Calculated properties

CrRu4Al3 (P4/mmm) by DFT-r2SCAN -> mean Bader charge (Cr) 0.88 e, mean Bader charge (Ru) -1.76 e, mean Bader charge (Al) 2.06 e
VMnB4 (P6/mmm) by DFT-r2SCAN -> mean Bader charge (V) 1.34 e, mean Bader charge (Mn) 0.96 e, mean Bader charge (B) -0.57 e